First-principles data

Task: estimate the HSE06+D3 result for PdO2F2 (P-1) (pressure: 1 GPa).
Answer: cell parameter a 4.746 Å, lattice parameter b 5.342 Å, unit cell dimension c 5.612 Å, crystal density 4.730 g cm⁻³, mean nearest-neighbour distance 1.691 Å and smallest first-neighbour distance of fluorine 1.969 Å